Calculated properties

a PhEt overlayer on Ru(0001) (1.02 nm² cell, PhEt: ethylbenzene) was studied in rev-vdW-DF2 (remark: a forced packing, past saturation), where its work function (3.9 per nm²) equals 3.10 eV and its mean Bader charge per adsorbate (3.9 per nm²) equals -0.29 e.
Within rev-vdW-DF2//r²SCAN+rVV10, the reaction SiH2Cl2(g) → SiH2Cl* + Cl* (dissociative adsorption; SiH2Cl goes to the Si rest atom and Cl to the Si adatom) at an adatom and the nearest rest atom (bare Si and bare Si) on bare Si(111)-(2×2) surface with adatoms (A = 1.54 nm² per surface cell) (remark: r2SCAN+rVV10 missed its lab check on barriers) is found to have an activation barrier (from the adsorbed state) of 0.26 eV, a transition-state energy (relative to the separated reactants) of -0.12 eV, a reverse barrier of 1.82 eV and an overall barrier (largest rise from any state to a later one) of 0.26 eV.
Within optB88-vdW//rev-vdW-DF2, the reaction 3/2 Mo(s) + O3(g) → 3/2 MoO2(s) (remark: not checked against measurements) is found to have an electronic reaction energy of -11.21 eV, a reaction free energy with each gas at 1 bar (200 °C) of -10.13 eV, a reaction free energy with each gas at 1 bar (300 °C) of -9.92 eV and a reaction free energy with each gas at 1 bar (400 °C) of -9.71 eV.
Within transition-state theory on rev-vdW-DF2//r²SCAN+rVV10, the reaction MoCl5 → MoCl4* + Cl* at a full inhibitor layer of hexafluoroacetylacetone (enol) (bound by Hhfac + OH* → C5HO2F6* + H2O; 2.7 per nm²), less one molecule per cell, on amorphous Al2O3 with 7.2 OH per nm² (1.11 nm² cell, gas at 10 Pa) (remark: not checked against measurements; in the adsorbed product the ligand only bridges to the surface; one patch of a glass that a learned potential made; the product can fall back, so it assumes a further step that takes 1 s; the slab has a lower form; with estimated vibrations) is found to have a log10 of the net rate per site in s⁻¹, ignoring competing reactions (250 °C) of -13.8, a log10 of the net rate per site in s⁻¹, ignoring competing reactions (400 °C) of -13.8 and a log10 of the net rate per site in s⁻¹, ignoring competing reactions (550 °C) of -13.8.
An H atom (neighbours Zn at 1.84 Å (which has 4 O), In at 2.31 Å (5 O); nearest O at 2.17 and 2.40 Å) with the most spin in its sphere at interstitial H (charge 0; as H on metal; nearest metals Zn at 1.8 Å, In at 2.3 Å, In at 2.8 Å, Zn at 3.0 Å and Ga at 3.1 Å) in amorphous mixed oxide of indium, gallium and zinc in the atomic proportions 3:1:2 was studied in HSE06 on r²SCAN geometries (remark: a learned potential made the glass; the structure isn't a minimum in HSE06; this form is never the stable one in HSE06), where its isotropic ¹H hyperfine coupling equals 1072 MHz, its principal ¹H hyperfine value (smallest in size) equals 1068 MHz, its principal ¹H hyperfine value (middle in size) equals 1072 MHz and its principal ¹H hyperfine value (largest in size) equals 1077 MHz.
An O atom (bonded to S) of intact adsorbed SO2 on pristine Rh(111) (at a coverage of 1.01/nm²) was studied in PBEsol ΔSCF on r²SCAN+rVV10 geometries, where its core-level O 1s binding energy (from the Fermi level, calibrated to one measured line) equals 530.09 eV.
the vapor-phase conversion of CrO₂Cl₂ and BH₃ into CrH(O)₂Cl and BH₂Cl by exchange of ligands was studied in ωB97X-D3(BJ) (remark: a species has a lower, rearranged form), where its Cr-H distance (new bond in the first product) equals 1.55 Å, its Cr-H Mayer bond order (new bond in the first product) equals 0.83 and its Hirshfeld charge on the Cr in the first product equals 0.69 e.
Within DD-PBE0, N on O's site in amorphous In-Ga-Zn oxide (In:Ga:Zn = 5:1:3) (mean over sites, Fermi level at the conduction band minimum, against ½N2 and ½O2) (remark: a learned potential made the glass; not checked against measurements, and a related check on crystals missed; a single hole may be bound too weakly) is found to have a formation energy (charge 0) of 4.73 eV.
single Ti atom on suspended 1H-MoS₂ monolayer with a nearest opposite-face pair of S vacancies at 2% biaxial tension (adsorbed state, 79-atom supercell of the sheet) was studied in r²SCAN+rVV10, where its highest filled level relative to the vacuum (on the atom's side) equals -5.66 eV and its lowest empty level relative to the vacuum (on the atom's side) equals -4.57 eV.
gaseous Mo(CH3O)Cl3 was studied in ωB97M-V//ωB97X-D3(BJ), where its ground-state spin multiplicity equals 3.
gaseous Si(NHMe) (name: (methylamido)silicon) was studied in PBE0-D3(BJ)//ωB97X-D3(BJ) (remark: not checked against measurements), where its vertical ionization energy equals 6.82 eV and its adiabatic ionization energy equals 6.76 eV.
dissociative ionization of gas-phase GeH₂Cl₂ by electron impact to give GeHCl₂⁺ + H + 2e⁻ was studied in r²SCAN-D4//ωB97X-D3(BJ) (remark: not checked against measurements), where its thermochemical threshold energy at 0 K equals 11.54 eV.